formula; symmetry; case; functional; complexity factor N_v*K* at an electron doping level of 10²⁰ cm⁻³ and T = 300 K; thermoelectric power factor (PF) anisotropy ratio, best/worst axis, with electron doping optimized for the best axis (T = 300 K); p-type Fermi surface complexity factor N_v*K* at 10²⁰ cm⁻³ and 300 K; peak σS² along the most favourable axis relative to σS² along the least favourable axis at equal p-type doping (300 K)
BaSb2Te4; P63mc; temperature: 300, doping: 20; DFT-r2SCAN; 0.3; 26.5; 0.7; 6.1
Mg2CdSb2; Ibca; temperature: 300, doping: 20; DFT-r2SCAN; 1.8; 1.6; 1.9; 1.1
iridium diarsenide; Fdd2; temperature: 300, doping: 20; DFT-r2SCAN; 2.3; 2.4; 7.1; 1.3
CaIn2Se4; R-3m; temperature: 300, doping: 20; DFT-r2SCAN; 0.7; 1.4; 0.6; 245.8